DFT results

Calculations on Zr6Ni16Si7 in Fm-3m with r2SCAN yield a magnetic moment of 0.00 μB per atom.